{"compound": "NiAl", "space_group": "Pm-3m", "system": "Sn migration by the vacancy mechanism, starting from Sn on Ni's site and a vacancy of Ni, whose lowest pair has Sn moved to Al's site", "method": "PBEsol on r²SCAN geometries", "remark": "the same calculation in r2SCAN missed its lab check; an upper bound", "activation energy of diffusion at a fixed vacancy concentration [eV]": 1.92}
{"compound": "tetragonal Al3Nb", "space_group": "I4/mmm, tetragonal", "system": "silver-on-aluminum substitution, most stable of the symmetry-inequivalent sites", "method": "r2SCAN", "remark": "not checked against measurements", "defect formation energy of dissolved Ag, chemical potentials fixed by bulk Ag and bulk Al [eV]": 1.21}
{"compound": "P-4m2 phase of Si3Ge with thallium substituted for 6.25% of its germanium atoms (7.5×10²⁰ dopants per cm³)", "system": "ordered alloy supercell, periodic charge-neutral doping, pristine r2SCAN lattice constants, SOC not included", "method": "r2SCAN", "remark": "not checked against measurements", "valence-band shift ΔEv relative to the undoped crystal, aligned at the host cores [eV]": 0.187, "unfolded spectral weight of the valence band maximum [%]": 87, "Tl contribution to the valence band maximum [%]": 6.7, "energy shift of the bottom of the conduction band on doping, with the cores of the host atoms lined up [eV]": 0.038, "spectral weight retained by the conduction band edge [%]": 97, "percentage contribution of thallium to the conduction band minimum (CBM) [%]": 3.4}
{"compound": "wurtzite BeO", "system": "lithium-vacancy pair (Li(Be)–V(O)), minimum-energy configuration at every charge state", "method": "r2SCAN", "remark": "not checked against measurements", "(+1/0) level relative to the valence band maximum [eV]": 3.69, "pressure coefficient of ε(+1/0) − EV [meV/GPa]": -18, "∂(E_CBM − ε(+1/0))/∂P [meV/GPa]": 68}
{"compound": "amorphous Ga-Zn oxide (Ga:Zn = 1:5)", "system": "Zn atom (bonded to 4 O; 3.29 Å from the defect) at interstitial H (charge -1; as a hydroxyl; nearest metals Zn at 2.5 Å, Zn at 2.6 Å, Zn at 2.7 Å, Zn at 2.8 Å and Zn at 2.9 Å)", "method": "r2SCAN", "remark": "such values missed their lab check; a learned potential made the glass; metals trap two of the electrons, and in HSE06 such forms are almost never as stable as charge +1; includes a lasting rearrangement of the glass", "nuclear quadrupole coupling constant C_Q of ⁶⁷Zn [MHz]": -15.5, "quadrupolar asymmetry": 0.46}
{"compound": "rhombohedral YOF", "space_group": "R-3m, rhombohedral", "system": "silver-on-yttrium substitution, each chemical potential set to the energy per atom of the pure element", "method": "HSE06", "remark": "a lower state may be missing; a hybrid suits this metal reservoir poorly; not checked against measurements", "defect formation energy at the valence band maximum (q = -4) [eV]": 28.82}
{"compound": "GaAs", "system": "interstitial nickel atom, charge state q = 0", "method": "PBEsol (partly with r²SCAN force constants) + T-matrix", "remark": "not checked against measurements; rough, as an atom is too loosely held to be harmonic", "minimum resonant phonon-scattering frequency, sharp or broad, from the phase shifts δ(ω) [THz]": 1.5}
{"compound": "amorphous In-Ga oxide (In:Ga = 3:1)", "system": "In atom (bonded to 5 O at 2.02 to 2.28 Å), defect-free, quenched sample 8", "method": "r²SCAN with semicore states", "remark": "such values missed their lab check, which had only other elements; a learned potential made the glass", "¹¹⁵In C_Q [MHz]": -257}
{"compound": "In–N bond oxidation in InCl2(H2O)-NH2 (InN cluster model) by aqueous Br2", "system": "1 M etchant, +3 explicit H2O, multi-step oxidation", "method": "ωB97M-V/C-PCM//B3LYP-D4", "remark": "this method missed its lab check; includes the metal's uptake of water; the metal may hold too few waters", "relative Gibbs energy of the post-reaction complex (25 °C, separated reactants as zero) [kJ/mol]": -36.4}
{"compound": "amorphous In-Ga-Zn oxide (In:Ga:Zn = 5:1:6)", "system": "O atom (bonded to 1 In and 3 Zn; to 1 In and 2 Zn without the defect; 3.84 Å from the defect) at interstitial H (charge +1; as a hydroxyl; nearest metals Zn at 2.4 Å, Zn at 2.4 Å, In at 2.6 Å, Ga at 2.7 Å and In at 2.9 Å)", "method": "LAK on r²SCAN geometries", "remark": "such values missed their lab check; a learned potential made the glass", "nuclear quadrupole coupling constant C_Q of ¹⁷O [MHz]": 1.66}
{"compound": "wurtzite GaN", "space_group": "P63mc", "system": "Li on Ga's site next to a vacancy of N, charge 0, spin 1/2, about Cs symmetry, nucleus: Ga with 4 N at 1.93 to 1.98 Å, 6.21 Å from the atom with the most spin", "method": "r²SCAN on HSE06 geometries", "remark": "this charge is never the stable one; rough, as it's sensitive to the k-mesh; the isotropic part lacks core polarization; in a test radical the isotropic part was over 25% off the all-electron value", "⁶⁹Ga isotropic hyperfine coupling [MHz]": 20.3, "axial hyperfine coupling constant b of ⁶⁹Ga (with A∥ = a + 2b) [MHz]": 1.30}
{"compound": "cubic ZnS (F-43m) with a 1.56% I fraction on the S sublattice (4.0×10²⁰ cm⁻³)", "system": "periodically repeated neutral dopants, lattice constants fixed at the undoped r2SCAN values, no SOC", "method": "TASK on r²SCAN geometries", "remark": "not checked against measurements", "band velocity at EF normalised to the undoped value after correction for band folding by the dopant array": 0.99, "unfolded spectral weight at the Fermi level [%]": 87, "relative I weight in the band's Fermi-surface states [%]": 0.3, "percentage contribution of the replaced atom to the undoped band at the Fermi level [%]": 0.9}
{"compound": "cubic SrTiO3 (Pm-3m) with a 6.25% Y fraction on the Sr sublattice (1.0×10²¹ cm⁻³)", "system": "periodic arrangement of neutral dopant atoms, cell size and shape as in the undoped r2SCAN bulk", "method": "r2SCAN", "remark": "not checked against measurements; forms that distort the whole host were lower", "spin-orbit-induced change in the band-filling energy EF − Ec of the undoped host at equivalent rigid-band electron doping [eV]": 0.010}
{"compound": "V_O defect in the interface region of Si4O5N2 on Si(001)", "system": "d = 4.7 Å from interface 1 into a-Si4O5N2, local coordination 2 × Si", "method": "TASK", "remark": "one site in one model; the defect moves or rebonds away from this site; its rebonding leaves an atom further out short of a bond; not converged with the cell's size; the same calculation in HSE06 missed its lab check", "spacing of the (q/q−1) and (q+1/q) charge transition levels, U_eff = ε(q/q−1) − ε(q+1/q), at q = +1 [eV]": 0.89}
{"compound": "antipolar orthorhombic (Pbca) Hf0.5Zr0.5O2 with Al on 6.25% of the cation sites and Cl on 3.12% of the anion sites", "system": "stress-free, one quasi-random Hf15Zr15Al2O62Cl2 cell", "method": "r2SCAN", "remark": "not checked against measurements", "calculated band-gap energy (counting any defect levels) [eV]": 4.25}
{"compound": "alpha-Al2O3", "system": "lanthanum-oxygen pair (La(Al)–O(i)), charge +1, spin 1/2, about C1 symmetry, nucleus: O with 3 Al at 1.84 to 1.95 Å and 1 La at 2.52 Å, 3.34 Å from the atom with the most spin", "method": "HSE06", "p contribution to the site's PAW-sphere spin magnetisation [electrons]": 0.045}
{"compound": "individual Cd atom on a free-standing 1H-TaS2 monolayer in which O occupies one S site of the upper S plane", "system": "adsorption from the upper side, 48 sheet atoms per supercell", "method": "rev-vdW-DF2", "adatom-side work function [eV]": 5.64}
{"compound": "reaction SiH3N(CH3)2* → SiH2N(CH3)2* + H* on Si-terminated MnP-type RhSi(011) (axes b < a < c) precovered with 3.8 PF3 per nm²", "system": "1.58 nm² surface supercell", "method": "optB88-vdW//rev-vdW-DF2", "remark": "the same calculation in rev-vdW-DF2 missed its lab check on clean surfaces' barriers; the layer rearranges into a higher form than its reference, and a lower one may exist", "transition-state energy referenced to the vapour-phase reactant [eV]": -0.85, "TS energy shift, covered minus clean surface, gas-referenced [eV]": 0.78}
{"compound": "wurtzite-phase Al0.75Sc0.25N in which phosphorus occupies 2.08% of the anion positions", "system": "0 GPa, one Al36Sc12PN47 quasirandom supercell, spatially uniform +P to −P switching through P6_3/mmc", "method": "r²SCAN+rVV10", "volume per cation at the transition state [Å3]": 21.60, "lattice parameter ratio c/a of the transition-state structure": 1.273, "calculated band-gap energy (at the transition state) [eV]": 1.86}
{"compound": "reaction Mo((CH3)3CN)2(N(CH3)2)2* → Mo((CH3)3CN)2(CH3NCH2)(N(CH3)2)* + H* on Mo(321) precovered with 7.8 O per nm²", "system": "1.67 nm² surface supercell", "method": "rev-vdW-DF2", "remark": "this method missed its lab check on clean surfaces' barriers; the layer rearranges into a higher form than its reference, and a lower one may exist; it may split as it lands", "forward activation barrier from the adsorbed reactant [eV]": 0.82}
{"compound": "amorphous phase of In-Ga-Zn-O with 2:1:1 cation stoichiometry", "system": "Zn atom (bonded to 4 O; 3.38 Å from the defect) at interstitial H (charge -1; as a hydroxyl; nearest metals Zn at 2.6 Å, In at 2.7 Å, In at 3.0 Å, In at 3.1 Å and In at 3.1 Å)", "method": "r2SCAN", "remark": "such values missed their lab check; a learned potential made the glass; metals trap two of the electrons, and in HSE06 such forms are almost never as stable as charge +1; includes a lasting rearrangement of the glass", "nuclear quadrupole coupling constant C_Q of ⁶⁷Zn [MHz]": -15.1, "quadrupolar asymmetry": 0.80}
{"compound": "germanium interfacial diffusion at the coincidence-lattice interface of Ir(111) against O-terminated SiO2 α-quartz (0001)", "system": "13:4 coincidence cell, rotation angle 13.9°, SiO2 strained by -0.4% and -0.4%", "method": "RPBE", "remark": "the same calculation in r2SCAN missed its lab check; an idealized interface; metastable, as the host can rebuild around the defect", "activation energy for diffusion along [-101] (including any defect formation energy) [eV]": 1.60, "activation energy for diffusion along [1-21] (including any defect formation energy) [eV]": 1.60, "activation energy in the easiest direction minus the bulk value [eV]": -1.71, "difference between grain-boundary and bulk activation energies plus segregation energy (lowest-barrier direction) [eV]": -3.41}
{"compound": "monoclinic ordered Ga0.125Al0.875N", "space_group": "Cm, monoclinic", "system": "interstitial platinum atom, chemically ordered alloy", "method": "G0W0@r²SCAN + r²SCAN relaxation energies", "remark": "a lower state may be missing; spin-orbit coupling matters here, and is left out; less sure for a partly filled d or f shell; the host's gap may be too narrow; not converged with the cell's size; not checked against measurements", "(-1/-2) level relative to the valence band maximum [eV]": 5.02}
{"compound": "bare monoclinic HfO2(-111)", "system": "surface Hf atom (bonded to 5 O, and to O of the adsorbate; 1.1 Å below the adsorbate-free surface's top heavy atom) beside intact adsorbed CF3COOH, coverage 0.76 per nm²", "method": "r²SCAN on r²SCAN+rVV10 geometries", "remark": "at best metastable, as a reacted form is lower; a bond of the surface opens", "ground-state QTAIM charge of Hf [e]": 2.62, "Hf Bader charge (core-hole state, incl. hole charge) [e]": 2.77}
{"compound": "fully CH3-capped Si(111) (1:1 ratio of CH3 to top-layer Si)", "system": "etch step (*Si)3Si(CH3) + HCl(g) → (*Si)3SiCl + CH4(g) (HCl replacing CH3), 1.15 nm² supercell", "method": "transition-state theory on r²SCAN+rVV10", "remark": "this method missed its lab check on barriers; a lower path may exist", "base-10 logarithm of the reaction rate in s⁻¹ per unoccupied site, starting from the gaseous reactant at 1 Torr and 25 °C": -31.4, "base-10 logarithm of the reaction rate in s⁻¹ per unoccupied site, starting from the gaseous reactant at 1 Torr and 250 °C": -16.4, "base-10 logarithm of the reaction rate in s⁻¹ per unoccupied site, starting from the gaseous reactant at 1 Torr and 600 °C": -8.2, "log10 of the forward rate constant (s⁻¹) at 25 °C, starting from the adsorbed reactant": -24.8}
{"compound": "amorphous phase of In-Ga-Zn-O with 3:1:1 cation stoichiometry", "system": "Ga atom (bonded to 4 O; 3.98 Å from the defect) at an O vacancy with one H 3.4 Å away (charge -1; as H on metal; the missing O was bonded to 2 In, 1 Ga and 1 Zn; the metals nearest to the vacant site are In at 1.9 Å, In at 1.9 Å, In at 2.5 Å, Zn at 2.5 Å and Ga at 3.3 Å)", "method": "r2SCAN", "remark": "such values missed their lab check; a learned potential made the glass; metals trap two of the electrons, and in HSE06 such forms are almost never as stable as charge +1; the sign means little, as η is near 1", "⁷¹Ga QCC (C_Q) [MHz]": 10.4, "quadrupolar asymmetry": 0.95}
{"compound": "amorphous Al2O3 on amorphous InGa3Zn2O8", "system": "O atom (bonded to 3 Al at 1.75 to 1.96 Å; 2.3 Å from the defect's centre; 5.4 Å into the amorphous Al2O3 from the other interface) at an O vacancy (charge +2; 5.2 Å into the amorphous Al2O3 from the interface) in a stack", "method": "PBEsol ΔSCF on HSE06 geometries", "remark": "atoms' shifts narrowly missed their lab check; one small model of the interface", "oxygen 1s binding energy minus its average over the interior of the amorphous Al2O3 lacking the defect [eV]": 0.82, "initial-state term of the O 1s XPS chemical shift, measured from the mean peak position within the amorphous Al2O3 layer of the model without the defect [eV]": 0.87, "total minus initial-state O 1s BE shift, both measured from the mean line inside the amorphous Al2O3 with the defect absent [eV]": -0.05}
{"compound": "intermediate in the aqueous cleavage of the Ti-N bond of Ti(OH)3-NHTi(OH)3 (a cluster model of the oxidised surface of a nitride of Ti) by acetic acid", "system": "3 further explicit waters, etchant at 1 mol/L, a path on which the metal first binds the new group; at this point: with the bond whole and a new group other than water on the metal", "method": "ωB97M-V/SMD//B3LYP-D4", "Wiberg index of the scissile Ti–N bond to the leaving group": 0.49}
{"compound": "a Si dangling bond (backed by three Si) near the interface of HfSiO4 on Si(001)", "system": "0.6 Å into the Si from interface 1, the upper (001) face of Si against HfSiO4, total charge 0, reaction: Si• + H2S → Si-SH + H", "method": "HSE06", "remark": "one path at one site in one model; a route with other bond changes is lower; the released atom ends up bonded, not free; an end point may not be fully relaxed; more than one step, with one saddle converged; not checked against measurements", "energy of the transition state relative to the final state [eV]": 0.37}
{"compound": "P63mc 4H-SiC with 1.56% substitution of C by Te (7.6×10²⁰ cm⁻³)", "system": "neutral charge state, periodic dopant images, hexagonal site coordinated by 4 Si, cell held at the pristine r2SCAN lattice, point symmetry m (Cs), SOC neglected", "method": "r2SCAN", "remark": "not checked against measurements; another form is close in energy, and other methods may prefer it; one dopant per cell can't show mixed charge states", "host-band free-carrier density normalised to the dopant density": 0.00}
{"compound": "elementary step Ru(acac)2(CO)2* → Ru(CH3C(O)CHC(CH2)O)(acac)(CO)2* + H* on Ru(10-15) with 5.9 Si nm⁻² preadsorbed", "system": "1.69 nm² cell, acac: acetylacetonate", "method": "harmonic transition-state theory on RPBE//rev-vdW-DF2", "remark": "may be too fast, as any rise to the separated fragments isn't counted", "common logarithm of the reaction probability per molecule striking the surface from the gas at 300 °C": -21.0}
{"compound": "3-layer stack of MoSi2N4 in AbBcBbA BcCaCcB CaAbAaC stacking", "system": "stacking written from the bottom layer up, anion sites capitalized", "method": "optB86b-vdW", "remark": "not checked against measurements; this method probably binds layers somewhat too strongly", "interlayer binding energy Eb per interface [meV Å⁻²]": 26.86}